Simulation summary

TiV4Mo3 (P4/mmm), neutral Ti vacancy, 32-atom cell | rMS-RPBEl | average DOS within approximately ±0.4 eV of the Fermi level 1.190 states/eV per atom
tetragonal MnFe₂Pt₂Ni₅ (P4/mmm) | AM05 | average DOS within approximately ±0.4 eV of the Fermi level 1.294 states/eV per atom | degree of spin polarisation around E_F -25.79 % | maximum local spin moment 3.125 μB